First-principles data

compound	symmetry	method	strong-absorption onset (α = 10 μm⁻¹) [eV]	power reflection coefficient at 589 nm [%]	refractive index at a wavelength of 589 nm	k (589 nm)	refractive index at a wavelength of 193 nm	k (193 nm)	expt.
zinc-blende NSc	F-43m	r2SCAN meta-GGA	3.019	21.20	2.707	0.000	2.790	2.568	NSc (Fm-3m): refractive index = 2.46
Al3BaH3Ra2Si3	R3	r2SCAN meta-GGA	1.532	42.83	4.427	1.234	0.920	1.718	-
As3B4P	P-43m	DFT (PBEsol)	3.358	30.05	3.426	0.022	2.211	3.558	-
La4OSSe4	Amm2	BEEF-vdW	2.345	29.71	3.379	0.232	1.905	1.993	-